When a Zn atom (bonded to 3 O; to 4 O without the defect; 2.45 Å from the defect) at an O vacancy (charge 0; the missing O was bonded to 2 Ga and 3 Zn; nearest metals Zn at 1.7 Å, Ga at 1.7 Å, Ga at 2.3 Å, Zn at 2.4 Å and Zn at 2.5 Å) in reduced-density amorphous InGaZnO<sub>4</sub> (ρ = 5.53 g cm⁻³) is calculated with LAK on r²SCAN geometries (remark: such values missed their lab check; a learned potential made the glass), the quadrupole coupling C_Q of ⁶⁷Zn is -48.7 MHz.